- orthorhombic CaTiO3 (Pnma): r²SCAN with independent particles and HSE06's gap Abbe number Vd 19.4, variation of the optical absorption onset with polarisation 0.02 eV, electronic contribution to the relative permittivity at the independent-particle level 4.96, photovoltaic efficiency limit for an absorber thickness of 500 nm 0.0 %, abs. coeff. (589 nm) 0.00 per μm; vs measured: electronic permittivity 6.3 (perovskite)